First-principles data

With DFT (r2SCAN), we obtain for an O atom (bonded to 1 In, 1 Ga and 1 Zn; 3.72 Å from the defect) at interstitial H (charge -1; as a hydroxyl; nearest metals In at 2.5 Å, In at 2.5 Å, Zn at 2.9 Å, In at 2.9 Å and Zn at 3.0 Å) in amorphous In-Ga-Zn oxide (In:Ga:Zn = 2:1:3) (remark: such values missed their lab check; a learned potential made the glass; metals trap two of the electrons, and in HSE06 such forms are almost never as stable as charge +1; includes a lasting rearrangement of the glass) a ¹⁷O C_Q of 4.12 MHz and a ηQ of 0.49.

Calculations on an O atom (bonded to 1 In and 3 Zn at 1.87 to 2.27 Å) in amorphous oxide with a metal composition of In:Ga:Zn = 5:1:6 (sample 5, generated by quenching, no defect introduced) with LAK on r2SCAN geometries (remark: such values missed their lab check; a learned potential made the glass) yield a ¹⁷O C_Q of 2.40 MHz.

With DFT (r2SCAN), we obtain for an O atom (bonded to 3 Ga; 3.12 Å from the defect) (the higher in coupling of 2 such) at an O vacancy (charge +2; the missing O was bonded to 3 Ga; nearest metals Ga at 1.7 Å, Ga at 2.0 Å, Ga at 2.8 Å, Ga at 3.3 Å and Ga at 3.3 Å) in amorphous Ga2O3 (remark: such values missed their lab check; a learned potential made the glass; includes a lasting rearrangement of the glass) a ¹⁷O C_Q of 6.27 MHz and a ηQ of 0.21.

With LAK on r2SCAN geometries, we obtain for an O atom (bonded to 4 In; 3.71 Å from the defect) at an O vacancy (charge +2; the missing O was bonded to 2 In and 1 Ga; nearest metals Ga at 2.0 Å, In at 2.3 Å, In at 2.6 Å, Ga at 2.9 Å and Ga at 3.7 Å) in amorphous In-Ga-O with In:Ga = 2:1 (remark: such values missed their lab check; a learned potential made the glass) a ¹⁷O C_Q of 3.53 MHz.

With HSE06 on r2SCAN geometries, we obtain for an O atom (bonded to 1 In and 3 Zn; 3.44 Å from the defect) at an O vacancy (charge 0; the missing O was bonded to 4 Zn; nearest metals Zn at 1.6 Å, Zn at 1.9 Å, Zn at 1.9 Å, Zn at 3.0 Å and In at 3.6 Å) in amorphous oxide with a metal composition of In:Ga:Zn = 1:1:4 (remark: such values missed their lab check; a learned potential made the glass; the sign means little, as η is near 1) a ¹⁷O C_Q of 2.77 MHz.

With DFT (r2SCAN), we obtain for an O atom (bonded to 1 Ga and 3 Zn; 2.44 Å from the defect) at interstitial H (charge +1; as a hydroxyl; nearest metals Zn at 2.3 Å, Zn at 2.6 Å, In at 2.7 Å, Ga at 2.7 Å and Zn at 2.7 Å) in amorphous InGaZnO₄ quenched at 270 K/ps (remark: such values missed their lab check; a learned potential made the glass; the sign means little, as η is near 1) a ¹⁷O C_Q of -1.56 MHz and a ηQ of 0.92.

With HSE06 on r2SCAN geometries, we obtain for an O atom (bonded to 2 Ga and 1 Zn; 3.47 Å from the defect) at an O vacancy holding two H (charge 0; as two H on metals; the missing O was bonded to 2 Ga and 1 Zn; nearest metals Ga at 1.7 Å, Ga at 1.9 Å, Zn at 2.0 Å, Ga at 3.0 Å and Ga at 3.2 Å) in amorphous Ga-Zn-O with Ga:Zn = 5:1 (remark: such values missed their lab check; a learned potential made the glass) a ¹⁷O C_Q of -5.70 MHz.

Calculations on an O atom (bonded to 3 In and 1 Ga at 2.04 to 2.29 Å) in amorphous In-Ga-Zn oxide (In:Ga:Zn = 2:1:2) (defect-free, quenched sample 7) with LAK on r2SCAN geometries (remark: such values missed their lab check; a learned potential made the glass) yield a ¹⁷O C_Q of -2.75 MHz.

Calculations on an O atom (bonded to 2 In and 2 Zn; 3.50 Å from the defect) at an O vacancy (charge +2; the missing O was bonded to 1 In, 1 Ga and 1 Zn; nearest metals Ga at 2.2 Å, In at 2.5 Å, Zn at 2.6 Å, In at 3.1 Å and Ga at 3.5 Å) in amorphous In-Ga-Zn oxide (In:Ga:Zn = 3:2:1) with DFT (r2SCAN) (remark: such values missed their lab check; a learned potential made the glass) yield a ¹⁷O C_Q of 2.45 MHz and a ηQ of 0.57.

With DFT (r2SCAN), we obtain for an O atom (bonded to 3 Ga; 3.94 Å from the defect) at interstitial H (charge -1; as a hydroxyl; nearest metals Zn at 2.3 Å, Ga at 2.5 Å, Ga at 3.1 Å, Zn at 3.4 Å and Ga at 3.4 Å) in amorphous Ga-Zn-O with Ga:Zn = 2:1 (remark: such values missed their lab check; a learned potential made the glass; metals trap two of the electrons) a ¹⁷O C_Q of 3.79 MHz and a ηQ of 0.54.

With HSE06 on r2SCAN geometries, we obtain for an O atom (bonded to 2 In and 1 Ga; 2.74 Å from the defect) at an O vacancy (charge +2; the missing O was bonded to 3 In and 1 Ga; nearest metals In at 2.3 Å, In at 2.3 Å, Ga at 2.5 Å, In at 2.9 Å and Ga at 3.6 Å) in amorphous In-Ga-O with In:Ga = 1:2 (remark: such values missed their lab check; a learned potential made the glass; includes a lasting rearrangement of the glass) a ¹⁷O C_Q of 6.10 MHz.

Calculations on an O atom (bonded to 2 In and 1 Ga; 1.98 Å from the defect) at interstitial H (charge +1; as a hydroxyl; nearest metals In at 2.6 Å, Ga at 2.7 Å, In at 2.7 Å, In at 3.3 Å and In at 3.4 Å) in amorphous oxide with a metal composition of In:Ga:Zn = 10:1:1 with LAK on r2SCAN geometries (remark: such values missed their lab check; a learned potential made the glass; includes a lasting rearrangement of the glass) yield a ¹⁷O C_Q of 3.30 MHz.

Calculations on an O atom (bonded to 2 Ga and 1 Zn; 3.16 Å from the defect) at an O vacancy with one H 2.5 Å away (charge -1; as H on metal; the missing O was bonded to 1 Ga and 2 Zn; the metals nearest to the vacant site are Ga at 1.6 Å, Zn at 1.7 Å, Zn at 2.2 Å, Ga at 2.9 Å and Ga at 3.3 Å) in amorphous Ga-Zn oxide (Ga:Zn = 1:1) with DFT (r2SCAN) (remark: such values missed their lab check; a learned potential made the glass; metals trap two of the electrons) yield a ¹⁷O C_Q of 4.88 MHz and a ηQ of 0.83.

Calculations on an O atom (bonded to 2 Ga; to 3 Ga without the defect; 3.18 Å from the defect) at an O vacancy (charge 0; the missing O was bonded to 2 Ga; nearest metals Ga at 1.7 Å, Ga at 1.7 Å, Zn at 2.7 Å, Ga at 2.9 Å and Zn at 3.1 Å) in amorphous oxide with a metal composition of In:Ga:Zn = 1:4:1 with LAK on r2SCAN geometries (remark: such values missed their lab check; a learned potential made the glass; the sign means little, as η is near 1) yield a ¹⁷O C_Q of -5.13 MHz.

Calculations on an O atom (bonded to 2 In and 2 Zn; 3.24 Å from the defect) at an O vacancy (charge 0; the missing O was bonded to 2 In and 2 Zn; nearest metals In at 1.4 Å, Zn at 1.7 Å, In at 2.6 Å, Zn at 2.7 Å and Zn at 3.0 Å) in amorphous In-Zn oxide (In:Zn = 1:1) with HSE06 on r2SCAN geometries (remark: such values missed their lab check; a learned potential made the glass; it may ionize in a larger cell) yield a ¹⁷O C_Q of 2.71 MHz.

Calculations on an O atom (bonded to 3 Ga; 3.00 Å from the defect) at an O vacancy (charge 0; the missing O was bonded to 1 In and 2 Ga; nearest metals In at 1.8 Å, Ga at 1.8 Å, Ga at 3.0 Å, Ga at 3.1 Å and Ga at 3.5 Å) in amorphous In-Ga-O with In:Ga = 1:5 with HSE06 on r2SCAN geometries (remark: such values missed their lab check; a learned potential made the glass) yield a ¹⁷O C_Q of 4.44 MHz.